Computed values

isolated Cu adatom on Cu(100) with 0.25 ML of Ga substituted into the surface layer
functional: transition-state theory on r2SCAN+rVV10
remark: not checked against measurements; the added element's arrangement is assumed; the prefactor is assumed, and may be tenfold off
atomic exchange rate per path, adatom with surface atom, at 25 °C: 930 s⁻¹
atomic exchange rate per path, adatom with surface atom, at 100 °C: 79000 s⁻¹
atomic exchange rate per path, adatom with surface atom, at 250 °C: 1.2e+07 s⁻¹
atomic exchange rate per path, adatom with surface atom, at 400 °C: 2.1e+08 s⁻¹

lone Cu adatom on the Sb-alloyed W(110) surface, with Sb in 25% of top-layer sites
functional: transition-state theory on r2SCAN+rVV10
remark: not checked against measurements; a lower route may have been missed; the added element's arrangement is assumed; the prefactor is assumed, and may be tenfold off
atomic exchange rate per path, adatom with surface atom, at 25 °C: 0.0013 s⁻¹
atomic exchange rate per path, adatom with surface atom, at 100 °C: 1.6 s⁻¹
atomic exchange rate per path, adatom with surface atom, at 250 °C: 5600 s⁻¹
atomic exchange rate per path, adatom with surface atom, at 400 °C: 500000 s⁻¹